* aqueous [RuF2(H2O)4]⁺, octahedral, doublet: B3LYP-D4/C-PCM with no outer waters r(Ru–F) 1.939 Å, shortest bond distance between ruthenium and an aqua ligand 2.080 Å, longest Ru–water bond distance 2.101 Å
* uncharged aqueous species [RuF(OH)3(H2O)2], octahedral structure, 2S + 1 = 3: B3LYP-D4/C-PCM with no outer waters r(Ru–F) 1.954 Å, shortest Ru–O(hydroxide) distance 1.916 Å, max. ruthenium–hydroxide bond length r(Ru–OH) 1.925 Å, shortest bond distance between ruthenium and an aqua ligand 2.143 Å, longest Ru–water bond distance 2.169 Å
* [RuF(OH)4(H2O)]⁻ in aqueous solution, octahedral structure, 2S + 1 = 3: B3LYP-D4/C-PCM with no outer waters r(Ru–F) 1.974 Å, shortest Ru–O(hydroxide) distance 1.936 Å, max. ruthenium–hydroxide bond length r(Ru–OH) 1.990 Å, Ru–O(H2O) bond length 2.163 Å
* [RuF(OH)5]2− in water, octahedral structure, 2S + 1 = 3: B3LYP-D4/C-PCM with no outer waters (remark: a species may have a lower form) r(Ru–F) 1.993 Å, shortest Ru–O(hydroxide) distance 1.959 Å, max. ruthenium–hydroxide bond length r(Ru–OH) 2.012 Å